Simulation summary

Formula, Space group, System, Theory, Remark, Result
ZnSnBr6, -, two-dimensional crystal, LDA+U, doubtful, effective mass of electrons 1.24 m_0
MoPt, Pmma, -, PBE, -, average DOS within approximately ±0.2 eV of the Fermi level 0.706 states/eV per atom; Fermi velocity averaged over the Fermi surface 3.808 10⁵ m/s
BiSbTe3, P21/m, -, PBE+D3(BJ), -, "a 7.482 Å; length of lattice vector b 4.308 Å; unit-cell parameter c 10.48 Å; calculated density 7.209 g cm⁻³; average nearest-neighbor distance 3.021 Å; ∠(a, c) of the conventional cell 103.2 deg"
monoclinic Sc2TiSiO7, Cm, -2.4% biaxial strain in the (001) plane, PBE, -, d_max from O to its first coordination shell 2.092 Å; εzz (z normal to the (001) plane) 2.518 %